{"compound": "intermetallic NbPd₂Pt₂", "space_group": "C2/m, #12", "method": "r2SCAN", "ρ × λ (worst axis) [×10⁻¹⁶ Ω m²]": 15.8}